Computed values

- V6GaSn (space group Pm-3), no spin: DFT-PBE (remark: doubtful: it includes the strain energy of another functional's geometry) energy relative to the ferromagnetic start 4.54 meV per V atom